Simulation summary

Compound; Space group; System; Functional; Remark; Result
ZrAl₃; I4/mmm; (001) cleavage, D0₂₃, asymmetric Al termination with 1 and 2 Al per surface cell on the two faces, cut spacing 2.14 Å; r2SCAN; r2SCAN probably overstates the clean faces' magnetism; "cohesive stress at a rigid separation of 1.05 Å 18.6 GPa; cohesive stress at a rigid separation of 1.4 Å 14.2 GPa; cohesive stress at a rigid separation of 1.9 Å 8.29 GPa; cohesive stress at a rigid separation of 2.6 Å 2.98 GPa; cohesive stress at a rigid separation of 3.6 Å 0.72 GPa"
single B atom inserted into amorphous Ti₄₂Si₈N₅₀; -; in one cell, at the most stable site, with nearby atoms Si 1.91, Si 1.98, Ti 2.16, Ti 2.28, Ti 2.34, Ti 2.35 Å away, without zero-point energy; RPBE on rescaled r²SCAN geometries; "not checked against measurements; a learned potential made the glass"; solution energy at the most stable site per atom, relative to α-rhombohedral B -1.08 eV
amorphous Ga-Zn-O with Ga:Zn = 5:1; -; "Ga atom (bonded to 4 O; 3.81 Å from the defect) at an O vacancy holding two H (charge 0; as two H on metals; the missing O was bonded to 3 Ga; nearest metals Ga at 1.7 Å, Ga at 1.9 Å, Ga at 2.0 Å, Ga at 3.2 Å and Zn at 3.2 Å)"; LAK on r²SCAN geometries; "such values missed their lab check; a learned potential made the glass; includes a lasting rearrangement of the glass"; C_Q(⁷¹Ga) 16.1 MHz
the gas-phase protolysis PtH(CH3)(cod) + H2 → PtH2(cod) + CH4; -; cod: 1,5-cyclooctadiene; PW6B95-D3(BJ)//ωB97X-D3(BJ); the same calculation in ωB97M-V missed its lab check on transition metals' reaction enthalpies; enthalpy change of the reaction at 298 K -58.9 kJ mol⁻¹
amorphous 1:3:2 indium-gallium-zinc oxide; -; O atom (bonded to 1 Ga and 2 Zn at 1.80 to 1.98 Å), defect-free, melt-quenched sample 8; r2SCAN; "such values missed their lab check; a learned potential made the glass"; "¹⁷O quadrupolar coupling constant C_Q 4.50 MHz; EFG asymmetry parameter η 0.56"
alpha-Al₂O₃; -; C_Al–Vac_O complex, N↑ − N↓ equivalent to 0 μB at q = +3 and 1 μB at q = +2, higher-lying local minimum at q = +3; HSE06; "one charge is never the lowest (negative U); such energies were too low in their lab check"; "vertical photoluminescence energy for electron capture at charge +3 2.55 eV; vertical defect-to-conduction-band transition energy, initial charge +2 7.13 eV; Eem for hole capture at q = +2 (vertical, if radiative) 0.99 eV; E_abs for hole photoemission to the valence band from q = +3 (vertical) 5.56 eV"
ordered Mg₀.₂₅Zn₀.₇₅Se; P4̄3m; Sb_Mg center, atomically ordered alloy; DD-RSH-CAM; -; emission linewidth at 300 K for electron capture by the +2 charge state 0.34 eV
hydroxylated bixbyite Y2O3(111), with 3.1 bridging OH per nm²; -; etch step *Y + *OH + HF(g) + H2O(g) → *Y-F + H2O(g) + H2O(g) (HF turning OH into H2O, with H2O as the proton's relay), 1.94 nm² cell; r²SCAN+rVV10; -; "zero-point correction to the activation barrier from the adsorbed state -0.05 eV; ZPE correction to ETS (referenced to separated reactants) 0.11 eV; zero-point correction to the co-adsorption energy of both molecules before reaction 0.17 eV; change in zero-point energy from the separated reactants to the separated products 0.02 eV"
MgO; Fm-3m; Pd on Mg's site, net spin 1 μB at charge +1 and 2 μB at charge 0; DD-r²SCAN; such values missed their lab check; emission linewidth at 0 K for electron capture by the +1 charge state 0.87 eV
amorphous InGaZnO4; -; "O atom (bonded to 2 In and 2 Ga; 3.07 Å from the defect) at interstitial H (charge +1; as a hydroxyl; nearest metals Ga at 2.5 Å, Ga at 2.5 Å, In at 2.8 Å, In at 2.8 Å and Ga at 3.2 Å)"; HSE06 on r²SCAN geometries; "such values missed their lab check; a learned potential made the glass; includes a lasting rearrangement of the glass"; ¹⁷O quadrupolar coupling constant C_Q -1.61 MHz
GaN (space group P63mc) doped with 1.2×10²¹ cm⁻³ Sc (2.78% of the Ga sublattice); -; periodic neutral impurities, r2SCAN lattice of the undoped host, spin-orbit coupling neglected; LAK on r²SCAN geometries; not checked against measurements; rms electron–defect scattering matrix element of the dopant multiplied by supercell volume Ω, for q = 0.61 Å⁻¹ at 1.21 eV from the conduction band edge 22 eV Å³
amorphous Ga-Zn-O with Ga:Zn = 1:1; -; O atom (neighbours Ga at 1.80 Å (which has 4 O), Zn at 1.94 Å (5 O), Zn at 1.96 Å (4 O)), defect-free, melt-quenched sample 2, broadened by 1 eV, energy scale aligned to the experimental peak of ZnO; r²SCAN with a full core hole; "not checked against measurements; a learned potential made the glass"; "σ_peak (O K-edge absorption, 1st of 3 peaks) 0.89 Mb; σ_abs at O K-edge peak 2 of 3 0.68 Mb; oxygen K-edge X-ray absorption cross section at peak 3 of 3 0.55 Mb"
slab model of the monoclinic ZrO₂ (001) surface (P21/c, free-standing, 6 cation layers); -; 2 × 1 lateral supercell, no passivation, Nb_Zr ×1 and N_O ×1 per 54 Å² cell, dopants in the outermost cation plane; PBEsol on r²SCAN+rVV10 geometries; the same calculation in r2SCAN+rVV10 missed its lab check; E_seg (vs. film center, < 0 favorable) -0.684 eV per Nb
amorphous-state GaF₃; -; ligand transfer F* + Hacac → acac* + HF, which hands acac to a top Ga atom (originally bonded to 5 F), surface area of 1.39 nm² per cell; ωB97M-V//r²SCAN+rVV10; "not checked against measurements; one site of one small amorphous model; other bonds change too"; reaction energy with products still adsorbed, relative to the separated reactants -1.10 eV
an extra Na atom in amorphous Ta4N; -; relaxed from the largest voids, mean over sites; r2SCAN; "this method missed its lab check; a learned potential made the glass; single hops understate the barrier to diffusion"; "energy barrier of the most facile single hop 2.07 eV; solution energy at the saddle point of the lowest-barrier hop, relative to bulk Na 4.56 eV"
chromium adatom on rhodium (111); -; -; transition-state theory on RPBE with PBEsol's prefactor; "the same calculation in r2SCAN+rVV10 missed its lab check on barriers; functionals disagree on its spin; only a scale, as the barrier is under 3 kT"; "adatom hop rate per path along the easy diffusion direction at 250 °C 2.2e+11 s⁻¹; adatom hop rate per path along the easy diffusion direction at 400 °C 3.8e+11 s⁻¹"
decomposition of adsorbed Ru(CH₃C(CH₂)CH₃)Cl₃ to adsorbed RuCl₃ and CH₃C(CH₂)CH₃ species on the Al/Ru-terminated (110) surface of RuAl; -; -; optB88-vdW//rev-vdW-DF2; "the same calculation in rev-vdW-DF2 missed its lab check; the barrier may be far too high, as the path may not begin at the reactant's lowest pose"; activation energy from the adsorbed reactant 0.41 eV
diamond cubic Si; -; Pt_Si–Se_Si complex, charge +1, spin 1/2, about C1 symmetry, nucleus: Se with 3 Si at 2.43 Å and 1 Pt at 2.52 Å, part of the defect, 2.52 Å from the atom with the most spin; HSE06; "sensitive to the k-mesh; rough, as it's sensitive to the k-mesh; the isotropic part lacks core polarization; in a test radical the isotropic part was over 25% off the all-electron value"; "selenium-77 hyperfine interaction tensor eigenvalue closest to zero -23.7 MHz; intermediate-magnitude principal value of the ⁷⁷Se hyperfine tensor -26.2 MHz; principal value of A(⁷⁷Se) with the largest magnitude -35.5 MHz"
gas-phase dissociation Fe(chd)(CO)3⁻ (rearranged) → Fe(chd)(CO)2⁻ + CO; -; chd: 1,3-cyclohexadiene; ωB97M-V//ωB97X-D3(BJ); "not checked against measurements; the double hybrid and the other functionals disagree"; dissociation energy at 0 K 0.85 eV
OH-terminated amorphous SiO₂ (4.1 OH nm⁻²); -; "band of the bend of OH bonded to Si (mixed with the motion of the slab's own bonds; the higher in wavenumber of 2 such; one mode per cell) at the reacting site before the step O-H* + SiH2I2 → O-SiH2I* + HI, in-plane cell area of 1.5 nm²"; PBEsol; "not checked against measurements; one small patch, and a learned potential made the glass; less sure, as it couples to atoms that were held"; IIR per cell (E ⊥ surface) 76 km/mol
wurtzite BeO; -; Vac_O center, net magnetization 0 μB (q = +2), 1 μB (q = +1); r²SCAN + one-dimensional multiphonon theory with HSE06 coupling; such values missed their lab check badly, and real capture can be far faster; direct NMP hole capture cross section, 300 K, charge state +1 6e-22 cm²
transition state of the gas-phase oxygen transfer Rh(MeCp) + N2O → RhO(MeCp) + N2; -; along the triplet reaction path; ωB97X-D3(BJ); -; "N···O separation in the bond undergoing cleavage 1.55 Å; Mayer bond order for the N-O bond being cleaved 0.74; bond-forming Rh···O distance 1.98 Å; MBO of the forming Rh–O bond 0.61"
cubic dysprosium oxide Dy2O3; Ia-3, no. 206; platinum substituting for dysprosium, 24d Wyckoff site with 6 oxygen neighbors, average site–O distance 2.28 Å; DD-RSH-CAM; "the carriers may be the host's own; a charge may not be stable; a further charge may be stable"; most positive stable charge 3 e
wurtzite-phase ZnO(0001) ALD starting surface with 5.6 bridging hydroxyls (OH) per nm²; -; "reaction O-SnMe(NMe2)2* + H2O → O-SnMe(NMe2)(OH)* + HNMe2 (co-reactant's ligand exchange; following O-H* + SnMe(NMe2)3 → O-SnMe(NMe2)2* + HNMe2; the grafted Sn is bonded to one O and one OH of the surface), A = 1.08 nm² per surface cell"; r²SCAN+rVV10; "the polar slab has an unscreened field; the reference surface relaxed to a lower form; the surface rearranged as it relaxed"; "new Sn-O bond length in the product 2.12 Å; new H-O bond length in the product 0.98 Å"
Ru(0001)-p(2×2)-O (θ = 1/4, hcp sites); -; Hf atom (bonded to 4 N, and to O of the surface) of intact adsorbed Hf(NEt2)4, adsorbate coverage of 0.57 per nm²; PBEsol ΔSCF on r²SCAN+rVV10 geometries; "not checked against measurements; less sure for a transition metal in a compound"; core-level Hf 4f7/2 binding-energy shift (relative to Hf bonded to 4 N in gaseous Hf(NEt2)4, after adding the adsorbate-free surface's work function) 0.50 eV
F diffusion along the Σ11 (113)[11̄0] symmetric tilt grain boundary in fcc Ir; -; -; RPBE; the same calculation in r2SCAN missed its lab check; "excess energy of F on a substitutional site over the most favorable F configuration there 0.00 eV; relative energy of the substitutional F–vacancy pair on Ir sites, referenced to the most stable F state there 0.45 eV; E(F_i) − E(most stable F state there) 2.24 eV"
CuCl adsorbed on Al/Cu-terminated η2-CuAl(001) (axes b < c < a); -; -; RPBE//rev-vdW-DF2; the same calculation in rev-vdW-DF2 missed its lab check on binding energies; "ΔG_ads (harmonic approximation, 200 °C, 10 Pa) -1.63 eV; ΔG_ads (harmonic approximation, 300 °C, 10 Pa) -1.39 eV; ΔG_ads (harmonic approximation, 400 °C, 10 Pa) -1.16 eV"
Si₂N₂O; Cmc2₁; P_Si center, net magnetization 0 μB (q = +1), 1 μB (q = 0); HISS; one charge is never the lowest (negative U); "generalized coordinate change ΔQ, charge states +1/0 3.02 amu^½ Å; maximum atomic displacement between charge states +1 and 0 0.50 Å"
Ge(100)-(2×1) with OH-Ge-Ge-H dimers, all oriented the same way along the row; -; reaction O-H* + InMe3 → O-InMe2* + CH4 (first ligand exchange), A = 1.28 nm² per surface cell; r²SCAN+rVV10; -; "zero-point energy correction to the activation energy from the adsorbed state -0.12 eV; zero-point vibrational energy (ZPVE) correction to the TS energy, relative to the separated reactants -0.05 eV; zero-point correction to E_ads before reaction 0.06 eV; zero-point correction to ΔE_rxn, from the separated reactants to the separated products 0.03 eV"
AlN (space group P63mc) doped with 1.3×10²¹ cm⁻³ Bi (2.78% of the N sublattice); -; periodic neutral impurities, r2SCAN lattice of the undoped host, spin-orbit coupling neglected; HSE06 on r²SCAN geometries; not checked against measurements; "theoretical centroid of the second-lowest in-gap impurity band, measured from the valence band maximum 2.36 eV; theoretical bottom of the second impurity band from the bottom of the gap, referenced to the valence band maximum 2.19 eV; theoretical maximum energy of the second-lowest defect band in the gap above the VBM 2.50 eV; fractional occupancy of the second-lowest impurity band within the band gap 100 %; Bi-projected weight of the second-lowest impurity band within the bandgap 45 %; projection onto Bi's neighbours of the second-lowest in-gap impurity band 15 %"
W at the coincidence interface between Ir(111) and bcc Ta(110); -; one solute atom per 0.77 nm², with Ta strained 0.8% and -1.3% to fit a 6:5 surface-cell match at 19.5° rotation; r2SCAN; "this method missed its lab check; an idealized interface, with no sites tried inside the Ta; the conductor would break within itself first"; "Rice-Wang change in cleavage work per impurity atom (negative when embrittling), impurity left on the Ta side of the cleaved interface 2.98 eV; ΔW_sep per unit area, solute staying with the Ta slab on separation 0.62 J/m2"
a shorted capacitor of wurtzite AlN (0001) between Pt(111) electrodes; -; 8 cation planes thick, fcc Pt strained to fit the film, abrupt single-domain model, with 1/3 N added for each outermost cation at its top interface, polarized away from the top interface; PBEsol with a finer k-mesh on r²SCAN+rVV10 geometries; "not checked against measurements; an electrode reconstructed; an electrode reconstructed in the reference capacitor; includes any change in the interface's reconstruction"; excess-N formation energy E_f relative to the stoichiometric interface (μN from N₂ at 0 K, uncorrected) 0.90 eV per N added